First-principles data

B3LYP-D4/C-PCM gives the second TS in the aqueous Ga-O bond-breaking reaction between HF and the Ga(OH)F(H2O)-OGa(OH)2(H2O) cluster model of Ga2O3 (3 further explicit waters, etchant at 1 mol/L, a path on which the metal first binds the new group; at this point: Ga-O breaks) a Ga-O distance (bond to the leaving group) of 2.881 Å and a magnitude of the imaginary frequency of 123 cm-1. B3LYP-D4/C-PCM predicts that the first transition state in the aqueous cleavage of the Ga-O bond of Ga(OH)2(H2O)-OSn(OH)3 (a cluster model of an oxide of In, Ga, Zn or Sn, such as IGZO or ITO) by HF (3 further explicit waters, etchant at 1 mol/L, a path on which the metal first binds the new group; at this point: Ga-F forms and H transfer) has a Ga-O distance (bond to the leaving group) of 1.897 Å, a magnitude of the imaginary frequency of 103 cm-1, a Ga-F distance (forming bond) of 2.533 Å and an angle between the forming bond and the bond to the leaving group of 77 degrees. B3LYP-D4/C-PCM gives the transition state in the aqueous cleavage of the Ga-O bond of Ga(OH)2(H2O)-OGa(OH)2(H2O) (a cluster model of Ga2O3) by OH⁻ (3 further explicit waters, etchant at 1 mol/L, hydrolysis; at this point: Ga-O breaks) a Ga-O distance (bond to the leaving group) of 2.676 Å and a magnitude of the imaginary frequency of 78 cm-1. B3LYP-D4/C-PCM predicts that the second intermediate in the aqueous cleavage of the Ga-O bond of Ga(OH)2(H2O)-OGa(OH)2(H2O) (a cluster model of Ga2O3) by HO2⁻ (keeping its O-O bond) (3 further explicit waters, etchant at 1 mol/L, a path on which the metal first binds the new group; at this point: with the bond whole and a new group other than water on the metal) has a Ga-O distance (bond to the leaving group) of 1.830 Å. B3LYP-D4/C-PCM predicts that the first intermediate in the aqueous cleavage of the Ga-O bond of Ga(OH)2(H2O)-OGa(OH)2(H2O) (a cluster model of Ga2O3) by HF2⁻ with NH4⁺ (3 further explicit waters, etchant at 1 mol/L, its parts already together, a path on which the metal first binds the new group; at this point: with the bond whole and a new group other than water on the metal) has a Ga-O distance (bond to the leaving group) of 1.898 Å, a Ga-F distance (new bond) of 1.825 Å and an angle between the new bond and the bond to the leaving group of 106 degrees. PBE0-D3(BJ) gives gaseous Ga(OSiMe3)3 a Ga-O distance (centre to ligand) of 1.755 Å, an intrinsic atomic orbital charge on the central Ga of 1.24 e and a Bader charge on the central Ga of 1.92 e. B3LYP-D4/C-PCM gives the second transition state in the aqueous cleavage of the Ga-O bond of [Ga(OH)3-OSi(OH)3]⁻ (a cluster model of a silicate of Ga) by H2O2 (keeping its O-O bond) (3 further explicit waters, etchant at 1 mol/L, a path on which the metal first binds the new group; at this point: 2 H transfers) a Ga-O distance (bond to the leaving group) of 2.061 Å and a magnitude of the imaginary frequency of 922 cm-1. ωB97X-D3(BJ) predicts that gaseous Ga(O2CH)⁺ (doublet, cation of: (formato)gallium) has a Ga-O distance (center to ligand) of 1.964 Å and a O-Ga-O angle of 68 degrees.